Simulation summary

LDA run on Ba3SrGa4Si4 in P-6m2, no. 187 (remark: doubtful: it includes the strain energy of another functional's geometry) finished: excess enthalpy over a mechanical mixture of P-6m2 SrGaSi and P-6m2 BaGaSi = 5.921 meV atom⁻¹